{"compound": "HiPr-amd adsorbed on Ni/Si-terminated NiSi(111)", "system": "HiPr-amd: N,N'-diisopropylacetamidine", "method": "optB88-vdW//rev-vdW-DF2", "remark": "the same calculation in rev-vdW-DF2 missed its lab check on binding energies", "harmonic free energy of adsorption at 10 Pa and 200 °C [eV]": -0.76, "harmonic free energy of adsorption at 10 Pa and 300 °C [eV]": -0.42, "harmonic free energy of adsorption at 10 Pa and 400 °C [eV]": -0.08}
{"compound": "MoF4 adsorbed on Si-terminated tetragonal MoSi2(112)", "method": "r2SCAN+rVV10//rev-vdW-DF2", "remark": "the same calculation in rev-vdW-DF2 missed its lab check on binding energies; some starts fell apart, so it may be short-lived", "harmonic free energy of adsorption at 10 Pa and 200 °C [eV]": -1.89, "harmonic free energy of adsorption at 10 Pa and 300 °C [eV]": -1.60, "harmonic free energy of adsorption at 10 Pa and 400 °C [eV]": -1.31}
{"compound": "SiCl2 adsorbed on Si-terminated Mo5Si3(110)", "method": "rev-vdW-DF2", "remark": "this method missed its lab check on binding energies", "harmonic free energy of adsorption at 10 Pa and 200 °C [eV]": -1.26, "harmonic free energy of adsorption at 10 Pa and 300 °C [eV]": -1.00, "harmonic free energy of adsorption at 10 Pa and 400 °C [eV]": -0.75}
{"compound": "CH3Cl adsorbed on Mo(110)", "method": "optB88-vdW//rev-vdW-DF2", "remark": "the same calculation in rev-vdW-DF2 missed its lab check on binding energies", "harmonic free energy of adsorption at 10 Pa and 200 °C [eV]": 0.41, "harmonic free energy of adsorption at 10 Pa and 300 °C [eV]": 0.63, "harmonic free energy of adsorption at 10 Pa and 400 °C [eV]": 0.85}
{"compound": "adsorbed N(CH3)3 on Co(0001)", "method": "rev-vdW-DF2", "remark": "this method missed its lab check on binding energies", "harmonic free energy of adsorption at 10 Pa and 200 °C [eV]": 0.26, "harmonic free energy of adsorption at 10 Pa and 300 °C [eV]": 0.51, "harmonic free energy of adsorption at 10 Pa and 400 °C [eV]": 0.76}
{"compound": "adsorbed Al(C2H5)F2 on Al/Co-terminated CoAl(110)", "method": "r2SCAN+rVV10//rev-vdW-DF2", "remark": "the same calculation in rev-vdW-DF2 missed its lab check on binding energies; the slab's lower magnetic state isn't used", "harmonic free energy of adsorption at 10 Pa and 200 °C [eV]": -0.57, "harmonic free energy of adsorption at 10 Pa and 300 °C [eV]": -0.29, "harmonic free energy of adsorption at 10 Pa and 400 °C [eV]": -0.01}
{"compound": "adsorbed RuO4 on Ru(0001)", "method": "rev-vdW-DF2", "remark": "this method missed its lab check on binding energies; some starts fell apart, so it may be short-lived", "harmonic free energy of adsorption at 10 Pa and 200 °C [eV]": -3.49, "harmonic free energy of adsorption at 10 Pa and 300 °C [eV]": -3.25, "harmonic free energy of adsorption at 10 Pa and 400 °C [eV]": -3.01}
{"compound": "SiH3I adsorbed on Si-terminated tetragonal WSi2(112)", "method": "r2SCAN+rVV10//rev-vdW-DF2", "remark": "the same calculation in rev-vdW-DF2 missed its lab check on binding energies", "harmonic free energy of adsorption at 10 Pa and 200 °C [eV]": 0.63, "harmonic free energy of adsorption at 10 Pa and 300 °C [eV]": 0.86, "harmonic free energy of adsorption at 10 Pa and 400 °C [eV]": 1.08}
{"compound": "adsorbed AlBr3 on W(110)", "method": "r2SCAN+rVV10//rev-vdW-DF2", "remark": "the same calculation in rev-vdW-DF2 missed its lab check on binding energies; a pose with a barely broken bond is lower; some starts fell apart, so it may be short-lived", "harmonic free energy of adsorption at 10 Pa and 200 °C [eV]": -1.85, "harmonic free energy of adsorption at 10 Pa and 300 °C [eV]": -1.60, "harmonic free energy of adsorption at 10 Pa and 400 °C [eV]": -1.35}
{"compound": "CH3CH(CH3)CH3 adsorbed on Al/Rh-terminated RhAl(110)", "method": "rev-vdW-DF2", "remark": "this method missed its lab check on binding energies", "harmonic free energy of adsorption at 10 Pa and 200 °C [eV]": 0.62, "harmonic free energy of adsorption at 10 Pa and 300 °C [eV]": 0.84, "harmonic free energy of adsorption at 10 Pa and 400 °C [eV]": 1.07}
{"compound": "CF4 adsorbed on Ir(211)", "method": "r2SCAN+rVV10//rev-vdW-DF2", "remark": "the same calculation in rev-vdW-DF2 missed its lab check on binding energies", "harmonic free energy of adsorption at 10 Pa and 200 °C [eV]": 0.77, "harmonic free energy of adsorption at 10 Pa and 300 °C [eV]": 0.97, "harmonic free energy of adsorption at 10 Pa and 400 °C [eV]": 1.17}
{"compound": "SiH3F adsorbed on Si-terminated PtSi(011) (axes b < a < c)", "method": "optB88-vdW//rev-vdW-DF2", "remark": "the same calculation in rev-vdW-DF2 missed its lab check on binding energies", "harmonic free energy of adsorption at 10 Pa and 200 °C [eV]": 0.73, "harmonic free energy of adsorption at 10 Pa and 300 °C [eV]": 0.93, "harmonic free energy of adsorption at 10 Pa and 400 °C [eV]": 1.13}
{"compound": "Ti(CH3)Cl3 adsorbed on Si/Ti-terminated C54-TiSi2(131) (axes a < b < c)", "method": "RPBE//rev-vdW-DF2", "remark": "the same calculation in rev-vdW-DF2 missed its lab check on binding energies; some starts fell apart, so it may be short-lived", "harmonic free energy of adsorption at 10 Pa and 200 °C [eV]": -0.01, "harmonic free energy of adsorption at 10 Pa and 300 °C [eV]": 0.28, "harmonic free energy of adsorption at 10 Pa and 400 °C [eV]": 0.58}
{"compound": "Ni(acetylacetonate)2 adsorbate on the Ni(111) slab", "system": "acac: acetylacetonate", "method": "r2SCAN+rVV10//rev-vdW-DF2", "remark": "the same calculation in rev-vdW-DF2 missed its lab check on binding energies; its magnetic state may differ from rev-vdW-DF2's", "harmonic free energy of adsorption at 10 Pa and 200 °C [eV]": -1.35, "harmonic free energy of adsorption at 10 Pa and 300 °C [eV]": -1.00, "harmonic free energy of adsorption at 10 Pa and 400 °C [eV]": -0.66}
{"compound": "Al(N(CH3)2)2Cp adsorbed on Al-terminated θ-CuAl2(001)", "method": "optB88-vdW//rev-vdW-DF2", "remark": "the same calculation in rev-vdW-DF2 missed its lab check on binding energies", "harmonic free energy of adsorption at 10 Pa and 200 °C [eV]": -1.08, "harmonic free energy of adsorption at 10 Pa and 300 °C [eV]": -0.75, "harmonic free energy of adsorption at 10 Pa and 400 °C [eV]": -0.42}
{"compound": "atomic F adsorbed on Si-terminated ZrSi2(021) (axes c < a < b)", "method": "r2SCAN+rVV10//rev-vdW-DF2", "remark": "the same calculation in rev-vdW-DF2 missed its lab check on binding energies", "harmonic free energy of adsorption at 10 Pa and 200 °C [eV]": -4.26, "harmonic free energy of adsorption at 10 Pa and 300 °C [eV]": -4.05, "harmonic free energy of adsorption at 10 Pa and 400 °C [eV]": -3.84}